Relaxed structures from a DFT study of Y on Ga's site at the threading edge (a-type) dislocation in GaN (P63mc)

They can include metastable forms and reference structures, such as a clean host or a free molecule. Learned potentials proposed many of the starting structures, and made any amorphous part.

The defect in the dipole's cell (Ga339N340Y), relaxed in r2SCAN:
680
Lattice="27.1075 0 -0.0001 1.6682 27.6389 -0.0003 0 0 10.3674" pbc="T T T"
Ga 19.433 0.207 0
Ga 22.791 0.191 0
Ga 26.197 0.347 0.002
Ga 16.011 0.391 0.002
Ga 2.502 0.537 0.002
Ga 12.634 0.555 0
Ga 5.899 0.699 0.001
Ga 9.257 0.709 0
Ga 0.706 3.084 0
Ga 4.125 3.284 0
Ga 7.585 3.471 0
Ga 21.16 8.384 -0.001
Ga 24.294 8.402 0
Ga 27.406 8.51 0
Ga 3.336 8.716 0
Ga 19.645 11.195 0
Ga 22.712 11.157 0
Ga 25.774 11.235 0.001
Ga 24.229 13.955 0.001
Ga 1.542 17.147 -0.001
Ga 4.574 17.332 0.001
Ga 13.777 17.251 0
Ga 7.649 17.408 0
Ga 10.73 17.379 0
Ga 18.413 19.728 0.014
Ga 27.019 19.858 0.003
Ga 2.962 20.046 0.003
Ga 15.399 19.981 0.006
Ga 12.323 20.114 0.002
Ga 6.073 20.151 0.002
Ga 9.204 20.173 0.001
Ga 17.28 22.637 0.002
Ga 4.362 22.84 0
Ga 14.065 22.81 -0.001
Ga 7.606 22.912 0
Ga 10.838 22.901 -0.001
Ga 22.781 25.054 0.014
Ga 26.257 25.238 0.005
Ga 19.224 25.34 0.013
Ga 2.563 25.441 0.002
Ga 15.879 25.432 -0.001
Ga 5.922 25.588 0.001
Ga 9.237 25.641 0
Ga 12.544 25.584 -0.001
Ga 20.215 22.802 0.095
N 21.16 8.386 1.948
N 24.295 8.405 1.948
N 18.035 8.457 1.947
N 27.409 8.518 1.947
N 14.946 8.608 1.945
N 3.34 8.734 1.94
N 11.934 8.824 1.933
N 6.168 9.144 1.894
N 9.121 9.206 1.885
N 19.65 11.207 1.94
N 22.712 11.165 1.94
N 25.767 11.247 1.94
N 16.622 11.361 1.941
N 1.664 11.455 1.939
N 13.63 11.567 1.937
N 4.595 11.772 1.925
N 10.696 11.841 1.921
N 7.637 11.928 1.918
N 21.194 13.946 1.93
N 24.225 13.967 1.932
N 18.196 14.112 1.937
N 27.214 14.175 1.936
N 15.213 14.325 1.938
N 3.068 14.458 1.935
N 12.235 14.541 1.934
N 6.104 14.629 1.933
N 9.186 14.654 1.932
N 22.717 16.665 1.917
N 19.755 16.849 1.934
N 25.682 16.872 1.928
N 16.784 17.083 1.936
N 1.53 17.17 1.939
N 4.565 17.348 1.94
N 13.786 17.273 1.94
N 7.647 17.419 1.94
N 10.735 17.393 1.94
N 24.131 19.513 1.902
N 18.431 19.818 1.94
N 27.022 19.873 1.94
N 15.409 19.998 1.944
N 2.964 20.055 1.944
N 12.326 20.123 1.945
N 6.073 20.155 1.946
N 9.205 20.177 1.946
N 20.478 22.498 1.871
N 19.43 0.167 1.967
N 22.781 0.152 1.97
N 16.024 0.342 1.964
N 26.192 0.309 1.966
N 2.499 0.502 1.965
N 12.639 0.524 1.964
N 5.898 0.677 1.969
N 9.256 0.688 1.969
N 17.805 2.938 1.962
N 21.121 2.879 1.961
N 24.438 2.912 1.963
N 0.705 3.051 1.964
N 14.438 3.097 1.962
N 4.124 3.249 1.968
N 11.037 3.292 1.967
N 7.584 3.46 1.981
N 19.512 5.635 1.956
N 22.764 5.617 1.957
N 16.246 5.731 1.958
N 26.036 5.679 1.959
N 2.254 5.832 1.963
N 12.929 5.903 1.961
N 5.671 6.103 1.974
N 9.517 6.177 1.971
N 21.366 19.633 1.989
N 24.912 22.445 1.952
N 17.302 22.633 1.952
N 28.215 22.679 1.952
N 4.365 22.828 1.954
N 14.065 22.802 1.953
N 7.607 22.902 1.954
N 10.836 22.893 1.954
N 22.764 24.993 1.984
N 19.266 25.239 1.97
N 26.255 25.201 1.969
N 2.563 25.41 1.962
N 15.885 25.405 1.959
N 5.921 25.566 1.962
N 9.237 25.623 1.962
N 12.545 25.564 1.961
Ga 19.453 2.026 2.591
Ga 22.781 2.012 2.592
Ga 26.154 2.149 2.593
Ga 16.084 2.18 2.592
Ga 2.453 2.338 2.596
Ga 12.697 2.365 2.594
Ga 5.884 2.531 2.599
Ga 9.284 2.547 2.597
Ga 21.133 4.725 2.591
Ga 17.857 4.785 2.59
Ga 24.411 4.757 2.592
Ga 0.625 4.885 2.593
Ga 14.544 4.933 2.59
Ga 4.016 5.081 2.599
Ga 11.159 5.131 2.595
Ga 7.57 5.322 2.635
Ga 19.576 7.479 2.592
Ga 22.734 7.459 2.593
Ga 25.89 7.518 2.594
Ga 16.438 7.571 2.592
Ga 1.906 7.655 2.596
Ga 13.345 7.724 2.592
Ga 4.938 7.867 2.597
Ga 10.348 7.93 2.591
Ga 21.17 10.222 2.592
Ga 24.262 10.24 2.593
Ga 18.091 10.296 2.592
Ga 27.331 10.355 2.594
Ga 15.057 10.451 2.591
Ga 3.235 10.572 2.591
Ga 12.066 10.661 2.587
Ga 6.154 10.939 2.59
Ga 9.149 10.987 2.586
Ga 19.654 13.036 2.589
Ga 22.714 12.99 2.59
Ga 25.772 13.074 2.591
Ga 16.644 13.202 2.588
Ga 1.668 13.291 2.59
Ga 13.658 13.409 2.587
Ga 4.63 13.585 2.591
Ga 10.684 13.648 2.59
Ga 7.651 13.725 2.59
Ga 21.189 15.76 2.58
Ga 24.243 15.779 2.583
Ga 18.209 15.951 2.579
Ga 27.239 16.002 2.59
Ga 15.23 16.167 2.588
Ga 3.095 16.284 2.591
Ga 6.123 16.445 2.592
Ga 12.23 16.365 2.59
Ga 9.186 16.47 2.591
Ga 22.666 18.46 2.56
Ga 19.871 18.698 2.565
Ga 25.67 18.676 2.597
Ga 16.869 18.919 2.591
Ga 1.495 19.002 2.593
Ga 13.834 19.104 2.59
Ga 4.544 19.174 2.593
Ga 7.645 19.245 2.592
Ga 10.752 19.219 2.591
Ga 18.898 21.611 2.56
Ga 26.679 21.676 2.589
Ga 15.635 21.821 2.582
Ga 2.785 21.876 2.588
Ga 6.007 21.983 2.589
Ga 9.219 22.007 2.589
Ga 12.425 21.952 2.587
Ga 20.947 24.211 2.585
Ga 24.587 24.261 2.598
Ga 17.521 24.461 2.577
Ga 28.025 24.498 2.591
Ga 14.174 24.634 2.586
Ga 4.28 24.657 2.59
Ga 7.591 24.737 2.59
Ga 10.876 24.729 2.589
Ga 22.767 26.889 2.591
Ga 26.192 27.043 2.592
Ga 19.352 27.067 2.593
Ga 2.504 27.241 2.593
Ga 15.957 27.241 2.589
Ga 5.899 27.406 2.593
Ga 12.583 27.408 2.591
Ga 9.246 27.468 2.593
Ga 7.663 8.439 2.719
Ga 23.678 21.162 2.698
N 21.133 4.736 4.549
N 17.86 4.796 4.549
N 24.41 4.773 4.55
N 14.552 4.949 4.549
N 19.579 7.475 4.539
N 22.733 7.458 4.54
N 25.885 7.517 4.539
N 1.892 7.648 4.534
N 16.447 7.563 4.537
N 13.368 7.708 4.53
N 4.91 7.844 4.525
N 10.389 7.9 4.519
N 7.672 8.145 4.513
N 21.169 10.21 4.534
N 24.267 10.228 4.534
N 18.086 10.278 4.534
N 27.341 10.339 4.533
N 15.051 10.428 4.532
N 3.248 10.553 4.53
N 12.06 10.64 4.526
N 6.173 10.893 4.508
N 9.139 10.947 4.502
N 19.642 13.011 4.527
N 22.719 12.971 4.528
N 25.791 13.053 4.528
N 16.625 13.173 4.529
N 1.689 13.271 4.53
N 13.641 13.385 4.529
N 4.65 13.559 4.523
N 10.67 13.625 4.521
N 7.655 13.703 4.518
N 21.185 15.724 4.513
N 24.269 15.749 4.514
N 18.174 15.906 4.518
N 27.253 15.988 4.527
N 15.214 16.144 4.531
N 3.11 16.265 4.53
N 12.218 16.347 4.53
N 6.131 16.43 4.529
N 9.182 16.456 4.529
N 22.726 18.396 4.497
N 19.78 18.607 4.514
N 25.652 18.68 4.522
N 16.863 18.902 4.533
N 1.49 18.988 4.535
N 13.831 19.091 4.536
N 4.544 19.165 4.537
N 7.644 19.238 4.537
N 10.75 19.211 4.537
N 23.517 21.281 4.547
N 18.893 21.613 4.531
N 26.657 21.689 4.549
N 15.647 21.822 4.545
N 2.779 21.882 4.547
N 6.005 21.989 4.546
N 9.22 22.012 4.545
N 12.431 21.955 4.545
N 17.528 24.482 4.549
N 19.452 2.043 4.556
N 22.783 2.034 4.556
N 16.088 2.201 4.553
N 26.156 2.181 4.555
N 2.454 2.372 4.559
N 12.699 2.391 4.558
N 5.887 2.555 4.568
N 9.284 2.567 4.567
N 0.621 4.909 4.551
N 4.013 5.109 4.561
N 11.166 5.153 4.558
N 7.578 5.331 4.592
N 20.961 24.252 4.553
N 24.587 24.301 4.568
N 28.021 24.525 4.557
N 4.279 24.678 4.553
N 10.878 24.743 4.551
N 14.178 24.651 4.551
N 7.592 24.753 4.552
N 22.769 26.908 4.566
N 19.359 27.087 4.557
N 26.196 27.081 4.558
N 2.505 27.276 4.556
N 15.959 27.267 4.554
N 5.902 27.433 4.558
N 12.583 27.43 4.557
N 9.248 27.489 4.558
Ga 19.432 0.194 5.184
Ga 22.788 0.185 5.183
Ga 26.197 0.348 5.185
Ga 16.023 0.368 5.184
Ga 2.503 0.538 5.186
Ga 12.637 0.553 5.183
Ga 5.9 0.699 5.185
Ga 9.258 0.708 5.184
Ga 21.121 2.899 5.181
Ga 24.441 2.939 5.182
Ga 17.804 2.962 5.181
Ga 0.707 3.085 5.183
Ga 14.44 3.123 5.18
Ga 4.125 3.284 5.184
Ga 11.038 3.325 5.18
Ga 7.586 3.471 5.184
Ga 19.513 5.645 5.18
Ga 22.763 5.629 5.181
Ga 16.251 5.74 5.177
Ga 26.032 5.694 5.18
Ga 2.249 5.848 5.176
Ga 12.937 5.913 5.171
Ga 5.674 6.128 5.172
Ga 9.511 6.211 5.167
Ga 18.036 8.449 5.182
Ga 21.16 8.383 5.183
Ga 24.294 8.401 5.183
Ga 27.406 8.509 5.184
Ga 14.953 8.592 5.181
Ga 3.336 8.717 5.183
Ga 11.947 8.802 5.178
Ga 6.206 9.088 5.165
Ga 9.1 9.152 5.158
Ga 19.644 11.192 5.183
Ga 22.713 11.154 5.184
Ga 25.775 11.233 5.185
Ga 16.613 11.339 5.181
Ga 1.676 11.436 5.182
Ga 13.623 11.544 5.179
Ga 4.619 11.744 5.177
Ga 10.681 11.813 5.175
Ga 7.642 11.904 5.175
Ga 21.189 13.925 5.183
Ga 24.235 13.947 5.185
Ga 18.18 14.082 5.181
Ga 27.229 14.158 5.182
Ga 15.201 14.3 5.18
Ga 3.089 14.435 5.182
Ga 12.221 14.519 5.181
Ga 6.116 14.612 5.181
Ga 9.182 14.638 5.18
Ga 22.724 16.622 5.182
Ga 19.73 16.777 5.178
Ga 25.682 16.862 5.18
Ga 1.541 17.149 5.183
Ga 16.779 17.055 5.182
Ga 4.573 17.332 5.185
Ga 13.778 17.252 5.183
Ga 7.649 17.409 5.184
Ga 10.73 17.379 5.184
Ga 24.071 19.552 5.163
Ga 18.45 19.785 5.188
Ga 27.002 19.859 5.182
Ga 2.956 20.046 5.186
Ga 15.417 19.981 5.184
Ga 12.329 20.114 5.184
Ga 6.071 20.151 5.185
Ga 9.205 20.173 5.184
Ga 24.888 22.452 5.167
Ga 17.31 22.645 5.182
Ga 28.208 22.689 5.178
Ga 4.364 22.839 5.183
Ga 14.073 22.808 5.181
Ga 7.608 22.911 5.183
Ga 10.84 22.9 5.183
Ga 22.782 25.031 5.192
Ga 26.26 25.242 5.188
Ga 19.259 25.259 5.186
Ga 2.564 25.442 5.186
Ga 15.886 25.428 5.182
Ga 5.923 25.588 5.184
Ga 9.238 25.64 5.184
Ga 12.546 25.582 5.182
Ga 21.317 19.269 5.348
Ga 20.415 22.557 5.303
N 16.023 0.344 7.145
N 26.194 0.311 7.149
N 2.5 0.503 7.149
N 12.638 0.524 7.147
N 17.805 2.938 7.146
N 21.121 2.879 7.145
N 24.438 2.912 7.146
N 0.706 3.051 7.147
N 14.438 3.097 7.145
N 19.512 5.635 7.14
N 22.764 5.617 7.14
N 16.246 5.73 7.141
N 26.036 5.679 7.143
N 2.255 5.832 7.147
N 12.929 5.903 7.144
N 21.16 8.385 7.132
N 24.295 8.404 7.132
N 18.034 8.456 7.131
N 27.409 8.518 7.131
N 14.946 8.607 7.128
N 3.34 8.735 7.123
N 11.934 8.824 7.117
N 6.168 9.144 7.078
N 9.121 9.206 7.069
N 19.649 11.204 7.124
N 22.712 11.163 7.124
N 25.767 11.246 7.124
N 16.62 11.358 7.125
N 1.664 11.455 7.123
N 13.63 11.567 7.121
N 4.595 11.772 7.109
N 10.696 11.841 7.104
N 7.637 11.928 7.102
N 21.194 13.941 7.114
N 24.225 13.965 7.116
N 18.192 14.104 7.12
N 27.213 14.175 7.119
N 15.212 14.324 7.122
N 3.068 14.459 7.119
N 12.234 14.541 7.118
N 6.104 14.629 7.116
N 9.185 14.654 7.116
N 22.716 16.65 7.096
N 19.742 16.813 7.103
N 25.676 16.869 7.111
N 16.785 17.08 7.123
N 1.528 17.17 7.124
N 4.564 17.347 7.124
N 13.785 17.273 7.123
N 7.647 17.419 7.124
N 10.734 17.393 7.124
N 24.118 19.518 7.08
N 18.421 19.823 7.113
N 27.021 19.876 7.121
N 15.403 20 7.124
N 2.964 20.056 7.127
N 12.324 20.123 7.128
N 6.073 20.155 7.129
N 9.204 20.177 7.129
N 20.508 22.485 7.138
N 24.948 22.466 7.134
N 17.301 22.637 7.136
N 28.227 22.684 7.135
N 4.369 22.829 7.137
N 14.063 22.803 7.136
N 7.607 22.902 7.138
N 10.836 22.893 7.137
N 19.261 25.24 7.144
N 2.565 25.412 7.146
N 15.885 25.405 7.144
N 5.921 25.567 7.145
N 9.237 25.623 7.146
N 12.545 25.565 7.144
N 19.431 0.167 7.152
N 22.783 0.154 7.152
N 5.898 0.677 7.153
N 9.256 0.689 7.153
N 4.124 3.249 7.152
N 11.037 3.292 7.15
N 7.584 3.46 7.165
N 5.672 6.104 7.158
N 9.517 6.177 7.155
N 21.322 19.549 7.165
N 22.768 24.997 7.165
N 26.259 25.207 7.155
Ga 18.891 21.616 7.729
Ga 20.933 24.234 7.746
Ga 19.454 2.026 7.774
Ga 22.781 2.013 7.775
Ga 16.083 2.181 7.773
Ga 26.154 2.15 7.777
Ga 2.453 2.338 7.78
Ga 12.697 2.366 7.777
Ga 5.885 2.532 7.783
Ga 9.284 2.548 7.781
Ga 21.133 4.725 7.775
Ga 17.857 4.785 7.774
Ga 24.411 4.757 7.775
Ga 0.625 4.886 7.777
Ga 14.543 4.934 7.773
Ga 4.016 5.081 7.783
Ga 11.159 5.131 7.778
Ga 7.57 5.322 7.818
Ga 19.576 7.478 7.776
Ga 22.734 7.459 7.777
Ga 25.89 7.518 7.778
Ga 16.437 7.571 7.776
Ga 1.906 7.655 7.779
Ga 13.345 7.724 7.776
Ga 4.938 7.867 7.781
Ga 10.348 7.93 7.775
Ga 21.17 10.221 7.777
Ga 24.262 10.239 7.777
Ga 18.091 10.295 7.777
Ga 15.056 10.45 7.775
Ga 27.332 10.355 7.778
Ga 3.235 10.572 7.774
Ga 12.065 10.661 7.77
Ga 6.154 10.94 7.773
Ga 9.149 10.987 7.77
Ga 19.652 13.032 7.775
Ga 22.714 12.987 7.775
Ga 25.772 13.072 7.776
Ga 16.641 13.197 7.774
Ga 1.668 13.291 7.773
Ga 13.657 13.409 7.771
Ga 4.629 13.585 7.775
Ga 10.683 13.648 7.773
Ga 7.651 13.725 7.774
Ga 21.187 15.752 7.774
Ga 24.243 15.772 7.781
Ga 18.199 15.935 7.781
Ga 27.237 16.001 7.772
Ga 15.227 16.166 7.771
Ga 3.094 16.284 7.775
Ga 6.123 16.445 7.776
Ga 12.229 16.365 7.774
Ga 9.185 16.47 7.775
Ga 22.702 18.431 7.782
Ga 19.788 18.64 7.779
Ga 25.67 18.676 7.763
Ga 16.859 18.923 7.767
Ga 1.495 19.002 7.776
Ga 13.83 19.105 7.773
Ga 4.544 19.174 7.776
Ga 7.644 19.245 7.775
Ga 10.751 19.219 7.774
Ga 26.703 21.681 7.775
Ga 15.634 21.822 7.758
Ga 2.791 21.877 7.772
Ga 6.008 21.983 7.773
Ga 9.219 22.007 7.772
Ga 12.424 21.952 7.77
Ga 24.589 24.273 7.783
Ga 17.523 24.463 7.758
Ga 28.028 24.501 7.775
Ga 14.174 24.635 7.769
Ga 4.282 24.658 7.774
Ga 7.591 24.737 7.774
Ga 10.876 24.729 7.773
Ga 22.769 26.891 7.772
Ga 26.194 27.048 7.776
Ga 19.349 27.069 7.762
Ga 2.505 27.243 7.777
Ga 15.957 27.242 7.771
Ga 5.9 27.407 7.777
Ga 12.583 27.408 7.774
Ga 9.246 27.468 7.776
Ga 7.663 8.439 7.902
Ga 23.759 21.178 7.863
N 22.785 2.038 9.74
N 19.453 2.052 9.739
N 16.082 2.216 9.735
N 26.156 2.18 9.739
N 2.454 2.372 9.742
N 12.698 2.394 9.741
N 21.134 4.739 9.733
N 17.86 4.8 9.732
N 24.411 4.775 9.733
N 0.621 4.909 9.735
N 14.55 4.954 9.732
N 4.013 5.109 9.744
N 11.165 5.154 9.742
N 19.579 7.476 9.723
N 22.733 7.459 9.724
N 25.885 7.518 9.723
N 1.892 7.648 9.718
N 16.447 7.565 9.72
N 13.368 7.71 9.714
N 4.91 7.844 9.709
N 10.389 7.901 9.703
N 7.672 8.145 9.697
N 21.169 10.21 9.718
N 24.266 10.229 9.718
N 18.087 10.28 9.718
N 27.34 10.34 9.717
N 15.052 10.429 9.716
N 3.249 10.552 9.713
N 12.06 10.64 9.709
N 6.173 10.893 9.692
N 9.139 10.947 9.686
N 19.645 13.014 9.712
N 22.717 12.973 9.712
N 25.787 13.056 9.713
N 16.629 13.175 9.715
N 1.69 13.269 9.713
N 13.641 13.384 9.713
N 4.65 13.559 9.707
N 10.67 13.625 9.704
N 7.655 13.703 9.701
N 21.182 15.734 9.701
N 24.253 15.756 9.708
N 18.191 15.912 9.716
N 27.259 15.981 9.709
N 15.212 16.14 9.714
N 3.112 16.264 9.714
N 12.217 16.346 9.714
N 6.131 16.43 9.713
N 9.182 16.455 9.712
N 22.719 18.419 9.679
N 19.766 18.613 9.684
N 25.694 18.661 9.69
N 16.828 18.897 9.711
N 1.501 18.987 9.718
N 13.82 19.091 9.719
N 4.548 19.164 9.72
N 7.644 19.238 9.72
N 10.746 19.211 9.72
N 23.516 21.237 9.719
N 18.892 21.6 9.711
N 26.649 21.685 9.736
N 15.634 21.82 9.724
N 2.777 21.882 9.731
N 6.004 21.989 9.73
N 9.219 22.012 9.729
N 12.426 21.955 9.728
N 20.935 24.371 9.71
N 17.528 24.482 9.737
N 28.018 24.523 9.74
N 4.278 24.678 9.737
N 10.877 24.744 9.735
N 14.176 24.652 9.734
N 7.591 24.753 9.736
N 22.773 26.922 9.749
N 19.344 27.133 9.731
N 26.194 27.078 9.743
N 2.504 27.275 9.74
N 15.957 27.27 9.738
N 5.901 27.433 9.742
N 12.581 27.431 9.74
N 9.247 27.489 9.742
N 5.886 2.555 9.751
N 9.283 2.568 9.751
N 7.577 5.331 9.776
N 24.575 24.29 9.754
Ga 6.206 9.088 10.348
Ga 9.099 9.152 10.341
Y 21.367 20.093 10.267
Ga 21.123 2.903 10.365
Ga 24.442 2.941 10.366
Ga 17.803 2.966 10.364
Ga 14.436 3.131 10.365
Ga 11.036 3.326 10.364
Ga 19.513 5.647 10.363
Ga 22.763 5.63 10.364
Ga 16.25 5.743 10.36
Ga 26.033 5.695 10.363
Ga 2.249 5.848 10.36
Ga 12.936 5.916 10.355
Ga 5.674 6.128 10.356
Ga 9.51 6.212 10.35
Ga 18.037 8.451 10.365
Ga 14.953 8.593 10.365
Ga 11.947 8.803 10.362
Ga 16.615 11.342 10.365
Ga 1.676 11.435 10.366
Ga 13.624 11.544 10.363
Ga 4.619 11.743 10.361
Ga 10.681 11.814 10.359
Ga 7.642 11.904 10.358
Ga 21.189 13.938 10.366
Ga 18.186 14.091 10.366
Ga 27.23 14.154 10.366
Ga 15.201 14.298 10.363
Ga 3.089 14.435 10.365
Ga 12.221 14.518 10.364
Ga 6.116 14.612 10.365
Ga 9.182 14.638 10.364
Ga 22.699 16.678 10.364
Ga 19.757 16.841 10.365
Ga 25.686 16.845 10.364
Ga 16.78 17.045 10.362
Ga 24.129 19.473 10.355
Ga 24.878 22.44 10.364
Ga 28.204 22.689 10.365
